Simulation summary

According to rev-vdW-DF2, Mo(NtBu)2(NMe2)2 adsorbed on bare Mo(110) (coverage 0.65 per nm², intact) (remark: at best metastable, as a reacted form is lower in r2SCAN+rVV10) has a shortest bond from adsorbate Mo to surface Mo of 2.66 Å.